At the LDA level, Bi_Se in trigonal ordered MoS₁.₅Se₀.₅ (P3̄m1) (1 in 6) (remark: doubtful: it includes the strain energy of another functional's geometry) shows a substitution energy E_sub of 2.08 eV.
At the LDA level, I_Te in trigonal Mo₂S₂SeTe (P3m1) (1 in 4) (remark: doubtful: it includes the strain energy of another functional's geometry) shows a substitution energy E_sub of 0.67 eV.
According to r²SCAN, Ru substituting for Ti in Hf3ZrTi2N6 (P-1) (1 in 4) has a substitution energy E_sub of 4.63 eV.
According to MACE-MPA-0+D3(BJ) (machine-learned potential), P_S in rhombohedral BiSbSTe₂ (R3m) (1 in 7) has a substitution energy E_sub of 1.34 eV.
At the r²SCAN level, Si_Ge (next to 3 Ag and 6 Y) in trigonal YAgGe (P31m) (1 in 9) (remark: doubtful: it includes the strain energy of another functional's geometry) shows a substitution energy E_sub of 0.23 eV.
At the r²SCAN level, Hg_Al in rhombohedral ScAlCl₆ (R3̄) (1 in 4) (remark: doubtful: it includes the strain energy of another functional's geometry) shows a substitution energy E_sub of 5.60 eV.
At the PET-OMat-S (machine-learned potential) level, La_Sr in tetragonal SrAl₄ (I4/mmm) (1 in 5) shows a substitution energy E_sub of -0.62 eV.
According to SevenNet-0+D3(BJ) (machine-learned potential), Cu substituting for Mg (site 3 of 3) in Mg5ZnO6 (Cmmm) (1 in 20) has a substitution energy E_sub of 4.91 eV.
At the AM05 level, Mo_Ta (site 2 of 2) in hexagonal Ta₃WN₄ (P6̄m2) (1 in 12) (remark: doubtful: it includes the strain energy of another functional's geometry) shows a substitution energy E_sub of 1.63 eV.
At the PBEsol level, Se substituting for Sb in Al4SbAs3 (P-43m) (1 in 4) shows a substitution energy E_sub of -0.52 eV.
At the r²SCAN level, P_Sb (next to 1 Cd and 3 Sn) in rhombohedral CdSnSb₂ (R3m) (1 in 14) (remark: doubtful: it includes the strain energy of another functional's geometry) shows a substitution energy E_sub of 0.40 eV.
At the PBE level, Zn substituting for Pt in PtCu3 (Pm-3m) (1 in 8) shows a substitution energy E_sub of 0.05 eV.
According to PET-MAD-S 1.6 (machine-learned potential), Nb_Zr in tetragonal ZrMo₂ (I4₁/amd) (under -0.8% of biaxial strain in the (001) plane, 1 in 8) has a substitution energy E_sub of 0.49 eV.
At the LDA level, Sn_Ga in cubic ordered In₀.₇₅Ga₀.₂₅As (P4̄3m) (1 in 4) (remark: doubtful: it includes the strain energy of another functional's geometry) shows a substitution energy E_sub of 0.95 eV.
At the r²SCAN level, Ti_Lu in tetragonal LuCoMnSi₂ (I4̄m2) (1 in 5) (remark: doubtful: it includes the strain energy of another functional's geometry) shows a substitution energy E_sub of 1.12 eV.
At the PW91 level, Mo_Ti in orthorhombic ordered Hf₀.₅Ti₀.₅C (Pmmn) (1 in 8) (remark: doubtful: it includes the strain energy of another functional's geometry) shows a substitution energy E_sub of 1.31 eV.
According to vdW-DF-C09, Nb substituting for Zr in anatase-type ZrO2 (I41/amd) (1 in 10) (remark: doubtful: it includes the strain energy of another functional's geometry) has a substitution energy E_sub of 3.39 eV.
According to PBE, Bi_Te (next to 3 Ti) in a sheet of TiPtSe₂Te₂ (1 in 8) (remark: doubtful: it includes the strain energy of another functional's geometry) has a substitution energy E_sub of 0.96 eV.
According to r²SCAN, Bi_Mo in rhombohedral MoRe₃S₄Te₄ (R3m) (1 in 4) has a substitution energy E_sub of 3.39 eV.
According to PBE+D3(BJ), I_S (site 1 of 3) in trigonal TaMoS₃Se (P3m1) (1 in 12) has a substitution energy E_sub of 0.47 eV.
According to r²SCAN, P_C (site 2 of 3) in rhombohedral Ti₈C₅ (R3̄m) (1 in 10) has a substitution energy E_sub of 0.35 eV.
According to r²SCAN, Cu_Cr in hexagonal Sr₃CrN₃ (P6₃/m) (1 in 4) has a substitution energy E_sub of 2.70 eV.
According to PBEsol, Mn_Ti in tetragonal Sr₂TiNbO₆ (P4/mmm) (1 in 4) (remark: doubtful: the cell isn't fully relaxed) has a substitution energy E_sub of 4.19 eV.
At the PET-OMAD-S (machine-learned potential) level, Zn_Ga in CuAu-type CuGaSe₂ (1 in 8) shows a substitution energy E_sub of -0.04 eV.
According to PBE, I_Se (next to 2 As and 4 Sb) in monoclinic AsSbSeTe₂ (C2) (1 in 6) has a substitution energy E_sub of 0.08 eV.
According to r2SCAN+D3(BJ), Te_Se (site 2 of 3) in trigonal ordered GaSe₀.₇₅S₀.₂₅ (P3m1) (1 in 12) (remark: doubtful: it includes the strain energy of another functional's geometry) has a substitution energy E_sub of 0.75 eV.
According to PBEsol, Co_Ru in orthorhombic RuB₂ (1 in 16) has a substitution energy E_sub of 0.74 eV.
At the PBE level, Ti_V in tetragonal ScVSi₂S₂ (P4mm) (1 in 4) shows a substitution energy E_sub of -1.43 eV.
According to PBEsol, Zn substituting for Al in ScAlIn2O6 (R3) (1 in 4) has a substitution energy E_sub of 5.82 eV.
At the PBE level, B_C in trigonal ordered W₀.₅Mo₀.₅C (P3̄m1) (1 in 18) (remark: doubtful: it includes the strain energy of another functional's geometry) shows a substitution energy E_sub of 0.21 eV.
At the PBE level, Ge substituting for As in K2Be2AsP (P-6m2) (1 in 4) (remark: doubtful: it includes the strain energy of another functional's geometry) shows a substitution energy E_sub of 1.96 eV.
At the PET-OMat-S (machine-learned potential) level, B_Ge in trigonal GeSi₂C₂Sn (P3m1) (1 in 4) shows a substitution energy E_sub of -1.13 eV.